First-principles data

| Compound | Space group | Functional | ΔE_f [eV atom⁻¹] |
|---|---|---|---|
| monoclinic C11H8AuCl2N | Cc | r2SCAN+rVV10 | -0.05 |
| cubic NaPd4Sr | F-43m | DFT (r2SCAN) | -0.47 |
| monoclinic C11H16N4O5 | P21 | r2SCAN+rVV10 | -0.41 |
| hexagonal PtRhZr | P63/mmc | DFT (r2SCAN) | -0.95 |
| monoclinic Cl5ITl6 | C2/m | r2SCAN+rVV10 | -1.09 |
| monoclinic C8H6N2O | P21/c | r2SCAN+rVV10 | 0.04 |
| rhombohedral Al2V3W3 | R32 | DFT (r2SCAN) | -0.17 |
| CuC8H16S4I | I4 | r2SCAN+rVV10 | -0.12 |
| AgZn3F8 | Cm | DFT (r2SCAN) | -2.18 |
| cubic MnPt6Rh | Fm-3m | DFT (r2SCAN) | -0.28 |
| tetragonal CoRuSi2Y2 | P-4m2 | DFT (r2SCAN) | -0.80 |
| rhombohedral InSe8V4 | R-3m | DFT (r2SCAN) | -0.83 |
| monoclinic Fe15O16 | C2/m | r2SCAN+U | -1.43 |
| tetragonal CaNa2S4U | I-4m2 | DFT (r2SCAN) | -1.88 |
| orthorhombic perchloroethane | - | r2SCAN+rVV10 | -0.30 |
| tetragonal CaLa2Sn2 | P4/mbm | DFT (r2SCAN) | -0.88 |
| monoclinic Cd2I8Tc | C2/m | r2SCAN+rVV10 | -0.41 |
| monoclinic ClF2HMn | P21/m | r2SCAN+U+rVV10 | -2.00 |
| orthorhombic Ce2CsSe5 | Cmcm | r2SCAN+rVV10 | -1.75 |
| orthorhombic Co2Cr3O12 | Pbcn | r2SCAN+U | -1.42 |
| tetragonal In15LaMg4 | P4/mmm | DFT (r2SCAN) | -0.16 |
| YHfSbO6 | P-31c | DFT (r2SCAN) | -2.95 |
| orthorhombic Na2O4Pu | Pbam | r2SCAN+U | -2.44 |
| cubic AgMg2Rh | Fm-3m | DFT (r2SCAN) | -0.36 |